When yttrium at the indium position in zinc-blende InP (neutral, defect concentration 1 × 10²⁰ cm⁻³) is calculated with HSE06 (partly with r2SCAN force constants) + T-matrix and Boltzmann transport (remark: the same calculation in r2SCAN missed its lab check), the κL (300 K, defect mass perturbation only) is 61.2 W/mK and the κ_lat at room temperature with the defect modeled as a pure force-constant perturbation is 30.4 W/mK.
When S on C's site in 4H-SiC (P63mc) (4H polytype, hexagonal (h) C site, charge +2, no free-carrier scattering, 1e20 defects/cm³, averaged over directions) is calculated with r2SCAN + T-matrix and Boltzmann transport (remark: this method missed its lab check on dopants that give free carriers; the defect's scattering is probably a little low), the LTC at room temperature with a 20 nm boundary MFP is 26.1 W/mK, the LTC at room temperature with a 100 nm boundary MFP is 60.7 W/mK and the LTC at room temperature with a 1000 nm boundary MFP is 135 W/mK.
When manganese at the magnesium position in cubic magnesium oxide (MgO) (No. 225) (defect charge +2, spin moment 3 μB, concentration 1·10²⁰ cm⁻³, neglecting scattering by free electrons and holes) is calculated with PBEsol (partly with r2SCAN force constants) + T-matrix and Boltzmann transport (remark: the same calculation in r2SCAN missed its lab check on dopants that give free carriers; leaves out scattering by the defect's spin or reorientation), the κL (300 K, defect mass perturbation only) is 47.3 W/mK.
When interstitial Mg in C (Fd-3m) (neutral, 1e20 defects/cm³) is calculated with PBEsol (partly with r2SCAN force constants) + T-matrix and Boltzmann transport (remark: the same calculation in r2SCAN missed its lab check; from a small supercell, whose images affect the defect strongly), the lattice thermal conductivity κL at room temperature with the defect modeled as a massless force-constant perturbation is 523 W/mK.
When vanadium at the aluminum position in sapphire (Al2O3) (isotropic average, defect density 1e20 cm-3, -1 charge state, 3 unpaired spins, electron-phonon scattering not included) is calculated with r2SCAN + T-matrix and Boltzmann transport (remark: this method missed its lab check on dopants that give free carriers; leaves out scattering by the defect's spin or reorientation), the κL (300 K, defect mass perturbation only) is 37.2 W/mK.
When scandium at the aluminum position in wurtzite AlN (neutral defects, 1 × 10²⁰ cm⁻³, directionally averaged) is calculated with PBEsol (partly with r2SCAN force constants) + T-matrix and Boltzmann transport (remark: the same calculation in r2SCAN missed its lab check), the LTC at room temperature with a 20 nm boundary MFP is 30.6 W/mK, the LTC at room temperature with a 100 nm boundary MFP is 68.1 W/mK and the LTC at room temperature with a 1000 nm boundary MFP is 120 W/mK.
When scandium at the zinc position in rhombohedral zinc indium gallium oxide (ZnInGaO4) (No. 160) (orientationally averaged, ordered configuration, +1 charge state, without scattering by free carriers) is calculated with r2SCAN + T-matrix and Boltzmann transport (remark: this method missed its lab check on dopants that give free carriers; the defect's scattering is probably a little low; the real, disordered material conducts heat much less well), the phonon thermal conductivity at room temperature and a defect density of 1 × 10¹⁷ cm⁻³ is 24.8 W/mK, the phononic thermal conductivity at room temperature with 1 × 10¹⁸ defects per cubic centimeter is 24.8 W/mK, the lattice thermal conductivity κl (300 K, 1e19 defects/cm³) is 24.6 W/mK, the kph (300 K, defect conc. 1e20 cm⁻³) is 23.6 W/mK and the κL at room temperature with 1 × 10²¹ defects/cm³ is 19.0 W/mK.
We ran PBEsol (partly with r2SCAN force constants) + T-matrix and Boltzmann transport on oxygen at the nitrogen position in β-N4Si3 (No. 176) (N 2c site on the threefold axis, +1 charge state, free-carrier scattering neglected, defect concentration 1 × 10²⁰ cm⁻³, directionally averaged) (remark: the same calculation in r2SCAN missed its lab check on dopants that give free carriers; this method makes the pure crystal's conductivity far too high) and found that its κL (300 K, defect mass perturbation only) is 162 W/mK.
When interstitial oxygen in cubic GaP (neutral, defect concentration 1 × 10²⁰ cm⁻³) is calculated with PBEsol (partly with r2SCAN force constants) + T-matrix and Boltzmann transport (remark: the same calculation in r2SCAN missed its lab check; rough, as an atom is too loosely held to be harmonic), the LTC at room temperature with a 20 nm boundary MFP is 6.74 W/mK, the LTC at room temperature with a 100 nm boundary MFP is 15.1 W/mK and the LTC at room temperature with a 1000 nm boundary MFP is 31.3 W/mK.